| formula | symmetry | case | functional | result |
|---|---|---|---|---|
| rhombohedral Ir₃Fe₂ | R3̄m | (101̄1) face, thickness t = 4.6 Å | DFT (PBEsol) | magnetic moment 1.0 μB/atom |
| monoclinic InSnAu₄Sb₂Bi₄ | Pm | - | DFT (PBEsol) | density 10.94 g/cm³; mean distance to the nearest neighbour 2.905 Å; lattice constant a 8.200 Å; lattice constant b 4.737 Å; lattice constant c 8.651 Å; β of the conventional cell 108.4 ° |
| monoclinic MoTi₄HfN₆ | C2/m | - | HSE06 hybrid DFT | computed band gap 0.0 eV |
| hexagonal Ga₃Pd₂Gd | P6/mmm | - | PBEsol+SOC | density of states within about 0.4 eV of the Fermi level 0.524 states/eV per atom; largest spin moment on one atom 6.753 μB; largest orbital moment on one atom, in size 0.056 μB |
| orthorhombic NiSbO₂ | C222₁ | (110) face, thickness t = 8.8 Å | r2SCAN meta-GGA | magnetic moment 0.3 μB/atom |
| hexagonal NiBa₂Si₃ | P6̄2m | Sb_Si center (site 1 of 2), 1 in every 18 substituted | r2SCAN meta-GGA | lattice constant a 11.48 Å; lattice constant c 3.894 Å; mean distance from the doped site to its 4 nearest neighbours 2.663 Å; change in volume per atom 0.972 % |
| tetragonal InNa₄Br₅ | I4/m | (001) face, thickness t = 12.2 Å | HSE06 hybrid DFT | electron affinity 1.5 eV |
| monoclinic Sn₂Ge₃S₂Se₃ | Cm | (010) face, thickness t = 7.9 Å | HSE06 hybrid DFT | electron affinity 3.7 eV |